DFT results

DFT (LDA) gives γ′-Ni3Al (space group Pm-3m) (+3.6% biaxial strain in the (110) plane) (remark: without LO-TO splitting) a highest zone-center phonon frequency of 356 cm-1. DFT-PBEsol predicts that AsGa4In2NP4 (space group P1, No. 1) (-0.5% biaxial strain in the (100) plane) (remark: without LO-TO splitting) has a highest zone-center phonon frequency of 543 cm-1. DFT-r2SCAN gives the lithium thallium iodide Li2TlI3 (space group P-4m2, No. 115) (remark: without LO-TO splitting) a highest zone-center phonon frequency of 351 cm-1. DFT-PBEsol gives ordered IrGa0.5Al0.5 (space group P4/mmm, No. 123) (remark: without LO-TO splitting) a highest zone-center phonon frequency of 371 cm-1.